DFT results

When Hf on In's site next to interstitial F in bixbyite In2O3 [Ia-3] (charge +1, spin 1/2, on the In site with 6 O at a mean 2.19 Å, about C1 symmetry, nucleus: In with 6 O at 2.11 to 2.34 Å, 2.34 Å from the atom with the most spin) is calculated with DD-PBE0 on HSE06 geometries (remark: a lower, rearranged state exists; the isotropic part lacks core polarization), the ¹¹⁵In isotropic hyperfine constant is -36.4 MHz and the ¹¹⁵In anisotropic HF coupling A_aniso (A∥ = A_iso + 2A_aniso) is -1.25 MHz.